{"compound": "monoclinic HfO2", "space_group": "P21/c", "system": "Mg on Hf's site next to Ti on Hf's site, in its lowest form at each charge", "method": "r²SCAN", "remark": "not checked against measurements", "relaxation volume in charge state 0 [Å³]": -5.0, "rate of change of formation energy with (001) in-plane biaxial tensile strain at charge 0 [meV/%]": 131, "dE_f/dε (uniaxial stress ∥ [100], tensile ε > 0, q = 0) [meV/%]": 21}
{"compound": "hexagonal gallium mononitride", "system": "pair made of phosphorus at the nitrogen position and magnesium at the gallium position, lowest-energy configuration for each charge state", "method": "DD-r2SCAN", "remark": "the pair may not be bound; not checked against measurements", "relaxation volume of the defect with charge -1, electron chemical potential at the VBM [Å³]": 16.6, "defect relaxation volume in charge state -1 at E_F = E_CBM [Å³]": 10.6, "∂E^f/∂ε_biax, (001) plane, tensile ε > 0, q = -1, E_F = VBM [meV/%]": -339, "first derivative of the defect formation energy with respect to tensile strain, [100] uniaxial stress, q = -1, Fermi level pinned at the top of the valence band [meV/%]": -114}